Calculated properties

- B2 Ca1 Se4 (Cccm, no. 66), on the lattice of CaB2S4: hybrid DFT (HSE06) calculated band gap 2.0 eV